Simulation summary

1. reaction cyclo[C(CH2CH3)CH2CHCHCHCH]* → PhEt* + H* on Mo(110), PhEt: ethylbenzene: r²SCAN+rVV10//rev-vdW-DF2 (remark: not checked against measurements) reaction energy (each species adsorbed separately) -1.00 eV
2. 4H-SiC(0001):H, reaction H* + H* → H2(g) (recombinative desorption) at two neighbouring top atoms (Si-H and Si-H), 0.98 nm² slab cell: r²SCAN+rVV10 (remark: not checked against measurements) reaction energy (to the separated products) 3.17 eV